Compound & Space group & Theory & Remark & Energy of mixing from BaFe2Se4 and SrFe2Se4 in the I4/m structure [meV/atom] \\
\hline
tetragonal BaSrFe$_4$Se$_8$ & No. 83 & DFT-r2SCAN & not the ground state; doubtful: the cell and its end members may not have kept one structure & -96.67 \\